First-principles data

r²SCAN+rVV10 gives the reaction La-O + HBr → La-Br + H-O of one molecule with one La-O bond in amorphous La2Si2O7 network (at one 2.4 Å bond picked for a low transition state, with the attacked La bonded to 9 O, and the leaving O to 1 Si and 2 La at angles of 103° and 134° to the bond, before the molecule comes) (remark: a learned potential made the glass) a Bader charge on La at the site of attack of 2.23 e and a Bader charge of the leaving oxygen of -1.54 e.